SiMe3(NHSiMe3) adsorbed on bare bixbyite In2O3(111), associative (non-dissociative) adsorption at 0.56 nm⁻² by rev-vdW-DF2//r²SCAN+rVV10 (remark: not checked against measurements; at best metastable, as a reacted form is lower in r2SCAN+rVV10) -> adsorption energy (negative if bound) -1.02 eV
AlH(CH3)2 adsorbed on Al/Sc-terminated Al3Sc(111) precovered with 2.5 (MeCp) per nm², lateral cell area: 2.03 nm² by optB88-vdW//rev-vdW-DF2 (remark: the same calculation in rev-vdW-DF2 missed its lab check on clean surfaces; the surface itself rearranges; the layer rearranges into a higher form than its reference, and a lower one may exist; may include a further rebuilding of the surface) -> adsorption energy (negative if bound) -1.27 eV
CH<sub>3</sub>NCH<sub>2</sub> adsorbed on Si-terminated NbSi<sub>2</sub>(10-12) with 13.7 × 10¹⁴ atoms/cm² of predeposited Si, lateral cell area: 1.53 nm² by optB88-vdW//rev-vdW-DF2 (remark: the same calculation in rev-vdW-DF2 missed its lab check on clean surfaces; the surface itself rearranges; the layer rearranges into a lower form than its reference) -> adsorption energy (negative if bound) -1.87 eV, change in adsorption energy from the clean surface (positive if weaker) -0.02 eV
Hf(NMe2)4 adsorbed on hydroxylated tetragonal SrTiO3(001), SrO-ended, with 3.3 OH that bridge two Sr and 3.3 lattice OH per nm², coverage 0.83 per nm², intact by RPBE-D3//r²SCAN+rVV10 (remark: not checked against measurements; the real surface's reconstruction is left out; the surface is metastable, as it has a lower form; a bond of the surface opens) -> adsorption energy (negative if bound) -1.55 eV
H<sub>2</sub> adsorbed on silicon-terminated PtSi(011) (lattice axes b < a < c) with a precoverage of 11.4 F per nm², lateral cell area: 1.58 nm² by RPBE//rev-vdW-DF2 (remark: the same calculation in rev-vdW-DF2 missed its lab check on clean surfaces; the surface itself rearranges; the layer rearranges into a lower form than its reference; an adsorbed state may be short-lived; the search may have missed a lower arrangement of the layer; may include a further rebuilding of the surface; the layer is metastable) -> adsorption energy (negative if bound) 0.01 eV, change in adsorption energy from the clean surface (positive if weaker) 0.00 eV
Sn(NMe2)4 adsorbed on a free monolayer of h-BN, associative (non-dissociative) adsorption at 0.74 nm⁻² by RPBE-D3//r²SCAN+rVV10 (remark: not checked against measurements) -> adsorption energy (negative if bound) -0.62 eV
NMe3 adsorbed on bare monoclinic ZrO2(-111), associative (non-dissociative) adsorption at 0.75 nm⁻² by ωB97M-V//r²SCAN+rVV10 -> adsorption energy (negative if bound) -1.55 eV
MoH2Cp2 adsorbed on Mo(110) precovered with 10.3 CO per nm², 1.75 nm² cell by rev-vdW-DF2 (remark: this method missed its lab check on clean surfaces; an adsorbate's ring lies on the surface, and has nearly left its metal; an adsorbed state may be short-lived) -> adsorption energy (negative if bound) -2.22 eV
AlEt3 adsorbed on Si(100)-(2×1), with one NH2 and one H on each dimer, and every NH2 on the same side of the row, associative (non-dissociative) adsorption at 0.85 nm⁻² by ωB97M-V//r²SCAN+rVV10 (remark: not checked against measurements; counts from the monomer, though the vapour can be largely dimers) -> adsorption energy (negative if bound) -1.56 eV
SiCl<sub>4</sub> on the Si-terminated TiSi<sub>2</sub>(111) slab (Strukturbericht C54, initial I adatom density 5.9 per nm²), lateral cell area: 1.36 nm² by r²SCAN+rVV10//rev-vdW-DF2 (remark: the same calculation in rev-vdW-DF2 missed its lab check on clean surfaces; the layer has a lower arrangement that the search missed) -> adsorption energy (negative if bound) -0.36 eV, change in adsorption energy from the clean surface (positive if weaker) 0.03 eV
SiMe3(NMe2) adsorbed on fluorinated wurtzite ZnO(0001), with 5.6 bridging F per nm², associative (non-dissociative) adsorption at 0.92 nm⁻² by rev-vdW-DF2//r²SCAN+rVV10 (remark: not checked against measurements; the slab has an unscreened polarization field; a bond of the surface opens) -> adsorption energy (negative if bound) -1.21 eV
Ru(dmbd)(CO)3 adsorbed on Ru(10-15) precovered with 5.9 CO per nm², 1.69 nm² cell, dmbd: 2,3-dimethylbutadiene by r²SCAN+rVV10//rev-vdW-DF2 (remark: the same calculation in rev-vdW-DF2 missed its lab check on clean surfaces) -> adsorption energy (negative if bound) -5.19 eV
SiF<sub>2</sub>I<sub>2</sub>–MoSi<sub>2</sub>(110) adsorption system (tetragonal substrate, molybdenum/silicon surface termination) by rev-vdW-DF2 (remark: this method missed its lab check) -> adsorption energy (negative if bound) -2.17 eV, formation energy (against HF(g), SiH4(g), HI(g) and H2(g)) -5.93 eV
acetic acid adsorbed on β-Si3N4(0001) with 6.0 Si-H and 6.0 NH per nm², associative (non-dissociative) adsorption at 0.67 nm⁻² by HSE06-D3//r²SCAN+rVV10 (remark: not checked against measurements) -> adsorption energy (negative if bound) -0.56 eV
SiH<sub>2</sub>Cl<sub>2</sub> adsorbate on a tetragonal WSi<sub>2</sub>(112) slab with Si termination and a pre-existing W adlayer of 18.5 atoms nm⁻², lateral cell area: 1.24 nm² by rev-vdW-DF2 (remark: this method missed its lab check on clean surfaces; the surface itself rearranges; an adsorbed state may be short-lived; it may split as it lands; the layer is metastable) -> adsorption energy (negative if bound) -3.84 eV
Si<sub>3</sub>H<sub>8</sub> adsorbed on the Si-terminated (111) face of CoSi<sub>2</sub> after preadsorption of 1.8 PF<sub>3</sub> species per nm², lateral cell area: 1.12 nm² by RPBE//rev-vdW-DF2 (remark: the same calculation in rev-vdW-DF2 missed its lab check on clean surfaces) -> adsorption energy (negative if bound) 0.30 eV, change in adsorption energy from the clean surface (positive if weaker) 0.02 eV